First-principles data

InGaZnO₄ (amorphous, quench rate = 270 K/ps), metal atom (of those within 4 Å) whose 1s level changes most at interstitial H (charge +1); HSE06 on r²SCAN geometries (remark: such values missed their lab check, which had only other elements; a learned potential made the glass; some sites include a lasting rearrangement of the glass); average absolute ¹¹⁵In quadrupole coupling constant C_Q over 8 sites occupied by In: 239 MHz; ¹¹⁵In nuclear quadrupole coupling constant C_Q (absolute value, minimum over 8 indium sites): 93 MHz; highest absolute value of C_Q(¹¹⁵In) across 8 sites occupied by indium: 336 MHz; standard deviation (1σ) of the magnitude of the ¹¹⁵In quadrupolar coupling constant C_Q over 8 In sites: 86 MHz; mean abs(C_Q) of ¹¹⁵In bonded to 5 O (3 sites): 212 MHz; mean abs(C_Q) of ¹¹⁵In bonded to 6 O (4 sites): 252 MHz